crystal, symmetry, functional, remark, result
Mg₃PbF₈, "Pm3̄m, No. 221", PBEsol+D3, doubtful: the cell is unstable against strain in DFT, C11 213.2 GPa; C12 59.26 GPa; C44 -6.09 GPa
Al₄C₂Ge, "R3m, No. 160", PET-MAD-S 1.6 (machine-learned potential), -, C11 192.0 GPa; C12 70.93 GPa; C13 58.28 GPa; C33 174.2 GPa; C44 -6.78 GPa
Mn₂BiBr, "P3m1, No. 156", PET-OMat-S (machine-learned potential), doubtful: it relaxed to a cell whose proportions differ from the given one's by over 8%, C11 -42.25 GPa; C12 130.9 GPa; C13 19.53 GPa; C33 28.88 GPa; C44 -3.91 GPa
Zr₂Ga₆C, "Fm3̄m, No. 225", PET-OMat-S (machine-learned potential), -, C11 87.40 GPa; C12 91.60 GPa; C44 -125.0 GPa
SnVN₂, "R3̄m, No. 166", PET-OMat-S (machine-learned potential), -, C11 317.7 GPa; C12 95.14 GPa; C13 43.69 GPa; C33 217.6 GPa; C44 -39.96 GPa
RbCaInP₂, "P4̄m2, No. 115", PBE, -, C11 46.14 GPa; C12 17.43 GPa; C13 8.94 GPa; C33 35.39 GPa; C44 -2.80 GPa
Mn, Im-3m, PET-OMat-S (machine-learned potential), not the ground state, C11 108.6 GPa; C12 113.9 GPa; C44 109.9 GPa
NiAl₂, "I4/mmm, No. 139", PET-OMat-S (machine-learned potential), -, C11 112.7 GPa; C12 132.7 GPa; C13 117.7 GPa; C33 170.8 GPa; C44 96.80 GPa
AgCuAl, "I4mm, No. 107", PET-OMAD-S (machine-learned potential), -, C11 121.0 GPa; C12 121.1 GPa; C13 103.8 GPa; C33 154.7 GPa; C44 72.72 GPa
ordered PbSe₀.₅Te₀.₅, "P4̄m2, No. 115", PBE, doubtful: the cell is unstable against strain in DFT, C11 23.67 GPa; C12 33.30 GPa; C13 26.23 GPa; C33 29.23 GPa; C44 -4.71 GPa
In₂Ga₂N₃As, "R3m, No. 160", PET-OMat-S (machine-learned potential), -, C11 156.0 GPa; C12 69.59 GPa; C13 24.57 GPa; C33 94.24 GPa; C44 -12.08 GPa
Tl₃SbO₃, "R3m, No. 160", MACE-MPA-0 (machine-learned potential), -, C11 17.80 GPa; C12 8.75 GPa; C13 9.56 GPa; C33 23.52 GPa; C44 -2.01 GPa
W₂CoCu, "P4/mmm, No. 123", SevenNet-0 (machine-learned potential), -, C11 407.7 GPa; C12 158.2 GPa; C13 193.7 GPa; C33 564.2 GPa; C44 83.28 GPa
face-centered cubic Ta, -, PBEsol, doubtful: the cell is unstable against strain in DFT, C11 108.3 GPa; C12 248.6 GPa; C44 53.46 GPa
CoAg, "Pm3̄m, No. 221", EAM (force field), -, C11 107.4 GPa; C12 133.7 GPa; C44 73.10 GPa
Cd₂PbSSe₂, "I4̄m2, No. 119", SevenNet-l3i5 (machine-learned potential), doubtful: the cell is unstable against strain in DFT, C11 56.09 GPa; C12 26.50 GPa; C13 37.44 GPa; C33 57.07 GPa; C44 -8.92 GPa